Computed values

## amorphous InGaZnO4 (a-InGaZnO4), O atom (bonded to 2 In and 1 Ga; 3.80 Å from the defect) at an O vacancy (charge 0; the missing O was bonded to 3 In; nearest metals In at 1.7 Å, In at 1.8 Å, In at 2.1 Å, Zn at 3.1 Å and In at 3.2 Å)
LAK on r2SCAN geometries results
remark: such values missed their lab check; a learned potential made the glass
¹⁷O quadrupole coupling C_Q (eQV_zz/h): 5.33 MHz

## amorphous indium gallium zinc oxide with an atomic ratio of In:Ga:Zn = 1:4:1, O atom (bonded to 2 Ga and 1 Zn at 1.83 to 1.98 Å), pristine, quenched model 2
LAK on r2SCAN geometries results
remark: such values missed their lab check; a learned potential made the glass
¹⁷O quadrupole coupling C_Q (eQV_zz/h): -5.52 MHz

## amorphous In-Ga-Zn oxide (In:Ga:Zn = 3:2:1), O atom (bonded to 3 In; 3.61 Å from the defect) at interstitial H (charge -1; as H on metal; nearest metals Zn at 1.8 Å, In at 1.9 Å, Ga at 2.9 Å, Zn at 3.1 Å and In at 3.1 Å)
r2SCAN results
remark: such values missed their lab check; a learned potential made the glass; usually not the lowest form at this charge
¹⁷O quadrupole coupling C_Q (eQV_zz/h): 5.55 MHz
ηQ: 0.79

## amorphous indium gallium zinc oxide with an atomic ratio of In:Ga:Zn = 1:3:6, O atom (bonded to 1 Ga and 3 Zn at 1.90 to 2.09 Å), pristine, quenched model 4
HSE06 on r2SCAN geometries results
remark: such values missed their lab check; a learned potential made the glass
¹⁷O quadrupole coupling C_Q (eQV_zz/h): -2.03 MHz